Calculated properties

formula & system & method & remark & result \\
\hline
AlN(10-10), with one NH2 on each top Al and one H on each top N & surface N atom (bonded to 2 H and Al, and to B of the adsorbate; donating 2 H bonds to N; 0.1 Å above the adsorbate-free surface's top heavy atom) beside intact adsorbed BCl3, coverage 1.08 per nm² & r2SCAN+rVV10 & - & bond length N-H 1.03 Å; bond length N-Al 1.95 Å; bond length N-B (to the adsorbate) 1.58 Å; shortest hydrogen-bond length from H to its acceptor (donated to N) 2.25 Å \\
NH/TiN(111) (1 ML, bulk-continuation N sites) & surface N atom (bonded to H and 3 Ti, and to Ti of the adsorbate; 0.1 Å above the adsorbate-free surface's top heavy atom; one of 2 alike) beside the adsorbed product of the step N-TiCl3* + H → N-TiCl2* + HCl (earlier: TiCl4 binds at N-H and loses Cl as HCl), θ = 1.08 nm⁻² & r2SCAN+rVV10 & an idealized termination; the product may have lower forms & bond length N-H 1.02 Å; shortest bond length N-Ti 2.08 Å; longest bond length N-Ti 2.18 Å; bond length N-Ti (to the adsorbate) 2.10 Å \\
Si0.5Ge0.5(100) passivated with OH on the Si end and H on the Ge end of every dimer, switching sides from one dimer to the next in the row & N atom (in C8H25N4Zr; bonded to H, 2 C and Zr) of reacted Zr(NMe2)4 (turned into C8H25N4Zr (with H from the slab, on O)), θ = 0.82 nm⁻² & r2SCAN+rVV10 & one random arrangement of the alloy; other products may be lower & bond length N-H 1.02 Å; bond length N-C 1.47 Å; bond length N-Zr 2.54 Å; height above the adsorbate-free surface's top heavy atom 2.1 Å \\
adsorbate-free Ge(100) with buckled Ge-Ge dimers in a p(2×2) arrangement & N atom (bonded to H and 2 C) of intact adsorbed pyrrole, θ = 0.78 nm⁻² & r2SCAN+rVV10 & - & bond length N-H 1.02 Å; shortest bond length N-C 1.34 Å; longest bond length N-C 1.38 Å; height above the adsorbate-free surface's top heavy atom 1.6 Å \\
bare NiSi(010), in the setting Pnma, whose b is the shortest axis & N atom (bonded to 2 H and C, and to Si of the surface) of intact adsorbed MeNH2, coverage 0.89 per nm² & r2SCAN+rVV10 & the thin slab distorts; the surface is metastable, as it has a lower form & bond length N-H 1.02 Å; bond length N-C 1.48 Å; bond length N-Si (to the surface) 1.93 Å; height above the adsorbate-free surface's top heavy atom 1.7 Å \\
monoclinic HfO2(001) hydroxylated to 7.6 bridged OH groups/nm² & N atom (bonded to H and 2 C, and to Hf of the surface) of intact adsorbed HNMe2, θ = 0.95 nm⁻² & r2SCAN+rVV10 & - & bond length N-H 1.02 Å; shortest bond length N-C 1.47 Å; longest bond length N-C 1.48 Å; bond length N-Hf (to the surface) 2.46 Å; height above the adsorbate-free surface's top heavy atom 1.3 Å \\